{"compound": "SrMg2Ir4Si4", "space_group": "I-42m", "system": "at 5 gigapascals", "method": "GGA-PBEsol", "volume [Å³ per atom]": 17.2}
{"compound": "La4IrRh3Au2", "space_group": "Cm", "system": "+0.75% uniaxial strain parallel to [100]", "method": "HSE", "volume [Å³ per atom]": 23.3}